Computed values

DFT-PBEsol gives neutral Hg on the Zn site (HgZn) in Cd2HgZnTe4 (space group P3m1) (supercell size: 32 atoms, reference: pure elements) a formation energy of 0.40 eV.

DFT-PBEsol predicts that neutral Te on the Se site (TeSe) (site 2 of 2) in Cd4SSe2Te (space group Pm) (biaxial ε∥ = -1%, (001) plane in the ordered lattice's basis, cell size 32 atoms, μi at pure-element values) has a formation energy of 0.52 eV.

DFT-PBE gives a neutral Li interstitial defect (Li_i) in CdZn5S6 (space group P3m1) (supercell size: 36 atoms, reference: pure elements) a formation energy of 0.59 eV.

BLYP gives a neutral La vacancy (VLa) in LaIrSi3 (space group I4mm) (supercell size: 25 atoms, reference: pure elements) (remark: doubtful: it includes the strain energy of another functional's geometry) a formation energy of 3.23 eV.

DFT-PBEsol gives a neutral Mg vacancy (VMg) (site 2 of 3) in ordered Mg0.5Zn0.5O (space group P3m1) (supercell size: 36 atoms, reference: pure elements) a formation energy of 8.52 eV.

DFT-PBEsol gives a neutral Mg vacancy (VMg) in MgCd2ZnS4 (space group P3m1) (supercell size: 32 atoms, reference: pure elements) a formation energy of 5.69 eV.

SevenNet-l3i5 (machine-learned potential) predicts that a neutral Co-on-Al antisite (site 4 of 6) in CoPt3Al6 (space group P3m1) (30-atom cell, from the pure elements) has a formation energy of 1.87 eV.

MACE-MPA-0 (machine-learned potential) predicts that neutral Ta on the Ti site (TaTi) in TiTaSi4 (space group Amm2) (supercell size: 30 atoms, reference: pure elements) has a formation energy of 0.63 eV.

MACE-MPA-0 (machine-learned potential) gives a neutral Ru vacancy (VRu) in TiNbRu2 (space group P4/mmm) (supercell size: 32 atoms, reference: pure elements) a formation energy of 1.69 eV.

PET-OMat-S (machine-learned potential) gives a neutral Zr vacancy (VZr) (site 2 of 6) in YHfZr2 (space group P3m1) (supercell size: 48 atoms, reference: pure elements) a formation energy of 2.29 eV.

DFT (LDA) gives neutral Sb on the Al site (SbAl) in InAl2AsSb2 (space group I-4m2) (supercell size: 30 atoms, reference: pure elements) a formation energy of 1.53 eV.

SevenNet-l3i5 (machine-learned potential) predicts that a neutral Cu interstitial defect (Cu_i) in hexagonal La2O3 (La-rich limit, 30-atom supercell) has a formation energy of 3.46 eV.

DFT-PBE predicts that neutral Nb on the Ti site (NbTi) in TiNbCo4 (space group F-43m) (supercell size: 24 atoms, reference: pure elements) has a formation energy of 0.45 eV.

PET-OMat-S (machine-learned potential) gives neutral interstitial Se (Se_i) in CuRh2Se4 (space group I4_1/amd) (supercell size: 28 atoms, reference: pure elements) a formation energy of 1.89 eV.

optB88-vdW predicts that a neutral Se vacancy (VSe) in TiSn2Se6 (space group R-3) (supercell size: 36 atoms, reference: pure elements) (remark: doubtful: it includes the strain energy of another functional's geometry) has a formation energy of 0.49 eV.

PBE+D3(BJ) gives a neutral O vacancy (VO) (3-fold site) in zabuyelite (Li2CO3) (space group C2/c) (supercell size: 36 atoms, reference: pure elements) (remark: doubtful: it includes the strain energy of another functional's geometry) a formation energy of 4.91 eV.

DFT (r2SCAN) gives neutral As on the Sb site (AsSb) in Ga3Al3As5Sb (space group P3m1) (supercell size: 48 atoms, reference: pure elements) a formation energy of -0.69 eV.

DFT (LDA) gives a neutral O vacancy (VO) (3-fold site) in ordered Sn0.5Si0.5O2 (space group P-42_1m) (supercell size: 24 atoms, reference: pure elements) (remark: doubtful: it includes the strain energy of another functional's geometry) a formation energy of 4.54 eV.

PET-OMat-S (machine-learned potential) predicts that a neutral Cu interstitial defect (Cu_i) in Pb2SnO3 (space group P2_1/m) (supercell size: 24 atoms, reference: pure elements) (remark: doubtful: it includes the strain energy of another functional's geometry) has a formation energy of 1.79 eV.

PET-OMAD-S (machine-learned potential) predicts that a neutral S vacancy (next to 2 Ge and 1 Sn) in SnSiGe2S4Se4 (space group Pm) (24-atom cell, from the pure elements) (remark: doubtful: it includes the strain energy of another functional's geometry) has a formation energy of 1.02 eV.

DFT-PBEsol predicts that neutral Zn on the Ga site (ZnGa) in InGaZnO4 (space group R3m) (supercell size: 28 atoms, reference: pure elements) (remark: doubtful: it includes the strain energy of another functional's geometry) has a formation energy of 2.56 eV.

DFT-PBEsol predicts that a neutral Ni vacancy in NiSb2 (space group Pnnm) (24-atom cell, Ni-rich) has a formation energy of 1.56 eV.

DFT-PBEsol predicts that a neutral Ga vacancy (VGa) (site 2 of 4) in InGa4AlP6 (space group P3m1) (supercell size: 36 atoms, reference: pure elements) (remark: doubtful) has a formation energy of 4.30 eV.

DFT-PBEsol gives a neutral Si vacancy (VSi) (next to 3 Mo, 2 Nb and 9 Si) in Nb2MoSi6 (space group C222) (supercell size: 36 atoms, reference: pure elements) a formation energy of 2.43 eV.

MACE-MPA-0 (machine-learned potential) gives a neutral As vacancy (VAs) (site 3 of 4) in Ge3As4 (space group P31c) (Ge-rich limit, 28-atom supercell) a formation energy of 0.74 eV.

DFT-PBE gives a neutral Rb vacancy (VRb) (12-fold site) in Rb3TaO8 (space group I-42m) (supercell size: 24 atoms, reference: pure elements) (remark: doubtful: it includes the strain energy of another functional's geometry) a formation energy of 3.70 eV.

MACE-MPA-0 (machine-learned potential) predicts that a neutral Fe vacancy (VFe) in FePt2Hg (space group P4/mmm) (supercell size: 32 atoms, reference: pure elements) has a formation energy of 1.36 eV.

PET-MAD-S 1.6 (machine-learned potential) predicts that a neutral N vacancy (next to 4 Mo and 2 W) in WMoN2 (space group Pmm2) (32-atom cell, from the pure elements) has a formation energy of 0.86 eV.

DFT-PBEsol predicts that neutral Si on the Ti site (SiTi) (next to 3 Ge and 7 Si) in ordered TiGe0.5Si1.5 (space group C2) (supercell size: 36 atoms, reference: pure elements) has a formation energy of 4.17 eV.

PET-MAD-S 1.6 (machine-learned potential) predicts that a neutral Li interstitial defect (Li_i) in HfO2 (space group Pca2_1) (Hf-rich limit, 24-atom supercell) has a formation energy of 0.57 eV.

DFT (r2SCAN) gives a neutral Fe vacancy (VFe) in LiFeP (space group P4/nmm) (supercell size: 24 atoms, reference: pure elements) a formation energy of 0.98 eV.

SevenNet-l3i5 (machine-learned potential) gives a neutral F vacancy (VF) (site 2 of 3) in ordered Na0.6K0.4F (space group R-3m) (supercell size: 30 atoms, reference: pure elements) a formation energy of 5.02 eV.